First-principles data

Compound & Symmetry & Method & Remark & Energy of mixing from BaSrHf2O6 and BaSnHf2O6 in the P4/mmm structure [meV/atom] \\
\hline
Ba2SrSnHf4O12 & I4/mmm & MACE-MPA-0 (machine-learned potential) & doubtful: the cell and its end members may not have kept one structure & 0.950 \\